Calculated properties

Formula  Space group  System  Theory  Remark  Result
m-hafnium oxide  -  titanium–magnesium defect pair (Ti$_{Hf}$–Mg$_{Hf}$), net spin moment: 0 μB for charge -2, 1 μB for charge -3  HISS  the pair isn't bound at some charges; the host also self-traps holes; such values missed their lab check  emission linewidth at 0 K for hole capture by the -3 charge state 0.60 eV
silicon  -  chlorine–carbon defect pair (Cl$_{i}$–C$_{Si}$), total magnetic moment 1 μB for q = 0 and 0 μB for q = -1, metastable configuration at q = 0  HSE06 hybrid DFT  it has rearranged away from the named sites; such values missed their lab check  emission linewidth at 0 K for hole capture by the -1 charge state 0.11 eV
baddeleyite (zirconia)  -  gold on the zirconium site, net spin moment: 0 μB for charge -1, 1 μB for charge -2  HISS  the host also self-traps holes; such values missed their lab check  emission linewidth at 0 K for hole capture by the -2 charge state 0.61 eV
diamond (carbon)  -  substitutional selenium impurity, total magnetic moment 1 μB for q = -1 and 0 μB for q = -2, metastable configuration at q = -1  HSE06 hybrid DFT  such values missed their lab check  emission linewidth at 0 K for hole capture by the -2 charge state 0.23 eV
4H-silicon carbide  P6$_{3}$mc  oxygen–silicon defect pair (O$_{i}$–Si$_{C}$), hexagonal C site, spin moment 1 μB in charge state -1 and 0 μB in charge state -2  HSE06 hybrid DFT  one charge is never the lowest (negative U); such values missed their lab check  emission linewidth at 0 K for hole capture by the -2 charge state 0.41 eV
gallium arsenide  -  arsenic interstitial, total magnetic moment 1 μB for q = 0 and 0 μB for q = -1, metastable configuration at q = 0  r2SCAN meta-GGA  such values missed their lab check  emission linewidth at 0 K for hole capture by the -1 charge state 0.10 eV
ordered Hf$_{0.5}$Zr$_{0.5}$O$_{2}$  Pc  iron on the hafnium site, net spin moment: 5 μB for charge -1, 4 μB for charge -2  HISS  the host also self-traps holes; such values missed their lab check  emission linewidth at 0 K for hole capture by the -2 charge state 0.57 eV
argutite (germanium dioxide)  -  palladium on the germanium site, net spin moment: 0 μB for charge 0, 1 μB for charge -1  r2SCAN meta-GGA  such values missed their lab check  emission linewidth at 0 K for hole capture by the -1 charge state 0.61 eV
β-silicon nitride  P6$_{3}$/m  hydrogen–vacancy defect pair (H$_{i}$–V$_{N}$), at the N site with 3 Si neighbors (average distance 1.73 Å), spin moment 1 μB in the +1 charge state and 0 μB in the 0 charge state, with the 0 charge state in a metastable structure  r2SCAN meta-GGA  one charge is never the lowest (negative U); a lower electronic state was found; such values missed their lab check  0 K emission peak width (FWHM) for capture of a CBM electron by the +1 charge state 0.62 eV
α-alumina  R-3c  carbon on the aluminum site, net spin moment: 2 μB for charge +3, 1 μB for charge +2  HISS  such values missed their lab check  0 K emission peak width (FWHM) for capture of a CBM electron by the +3 charge state 0.79 eV
gallium nitride  -  vacancy–zinc defect pair (V$_{Ga}$–Zn$_{Ga}$), total magnetic moment 2 μB for q = -2 and 1 μB for q = -3, metastable configuration at q = -3  HISS  the pair isn't bound at some charges; such values missed their lab check  0 K emission peak width (FWHM) for capture of a CBM electron by the -2 charge state 0.45 eV; emission linewidth at 0 K for hole capture by the -3 charge state 0.43 eV